ordered Ge1.5Si1.5N4 (space group R3, rhombohedral), neutral vacancy on the N sublattice (next to 2 Ge and 1 Si), 28-atom cell; DFT (PBEsol) (remark: doubtful: the moment doesn't fit the electron count, so bands are partly filled on this k-mesh); total magnetization of the cell: 0.853 Bohr magnetons; highest spin magnetic moment among all atomic sites: 0.154 Bohr magnetons
δ-GaSe (space group P63mc), neutral Ga vacancy (site 3 of 4), 48-atom cell; PBE+D3(BJ) (remark: doubtful); total magnetization of the cell: 0.106 Bohr magnetons; highest spin magnetic moment among all atomic sites: 0.005 Bohr magnetons
cubic perovskite BaSnO3, neutral vacancy on the Ba sublattice, 35-atom cell; DFT (PBEsol); total magnetization of the cell: 1.958 Bohr magnetons; highest spin magnetic moment among all atomic sites: 0.100 Bohr magnetons
LuSH (space group P4/nmm), neutral S vacancy, 24-atom cell; RPBE (remark: doubtful); total magnetization of the cell: 0.155 Bohr magnetons; highest spin magnetic moment among all atomic sites: 0.006 Bohr magnetons
ordered Ga0.8Al0.2As (space group R3m, rhombohedral), neutral vacancy on the Ga sublattice (site 3 of 4), 30-atom cell; vdW-DF2 (remark: doubtful); total magnetization of the cell: 0.241 Bohr magnetons; highest spin magnetic moment among all atomic sites: 0.076 Bohr magnetons
In2AlN2P (space group Cm, monoclinic), neutral vacancy on the In sublattice (site 3 of 4), 36-atom cell; DFT (PBEsol) (remark: doubtful); total magnetization of the cell: 0.333 Bohr magnetons; highest spin magnetic moment among all atomic sites: 0.062 Bohr magnetons
ordered Si0.5Ge0.5O2 (space group Cmmm, orthorhombic), neutral vacancy on the Ge sublattice, 24-atom cell; PBEsol+D3 (remark: doubtful: the moment doesn't fit the electron count, so bands are partly filled on this k-mesh); total magnetization of the cell: 3.41 Bohr magnetons; highest spin magnetic moment among all atomic sites: 0.586 Bohr magnetons
K2TaNbO6 (space group Fm-3m, cubic), neutral vacancy on the Ta sublattice, 40-atom cell; DFT (PBEsol) (remark: doubtful: the moment doesn't fit the electron count, so bands are partly filled on this k-mesh); total magnetization of the cell: 4.622 Bohr magnetons; highest spin magnetic moment among all atomic sites: 0.493 Bohr magnetons
FeAs2 (space group Pnnm), neutral As-on-Fe antisite, 24-atom cell; DFT (PBEsol) (remark: doubtful: the moment doesn't fit the electron count, so bands are partly filled on this k-mesh); total magnetization of the cell: 0.825 Bohr magnetons; highest spin magnetic moment among all atomic sites: 0.569 Bohr magnetons
AlN, Ge atom occupying an Al lattice site in a sheet, 1 in 16; DFT-LDA (remark: doubtful: the moment doesn't fit the electron count, so bands are partly filled on this k-mesh); total magnetization of the cell: 0.500 Bohr magnetons; highest spin magnetic moment among all atomic sites: 0.031 Bohr magnetons
Li6GeMoO8 (space group P2, monoclinic), F atom occupying an O lattice site (next to 5 Li and 1 Mo), 6.25% F; DFT (PBEsol); total magnetization of the cell: 1 Bohr magnetons; highest spin magnetic moment among all atomic sites: 0.748 Bohr magnetons
rhombohedral LaAlO3, Cd atom occupying an Al lattice site, 1 in 8; DFT (PBEsol); total magnetization of the cell: 0.999 Bohr magnetons; highest spin magnetic moment among all atomic sites: 0.108 Bohr magnetons